Computed values

Formula  Symmetry  Case  Functional  Remark  Average vF [10⁵ m/s]
CaSn  Cmcm  on the lattice of CaAg  PBE+D3(BJ)  doubtful  4.387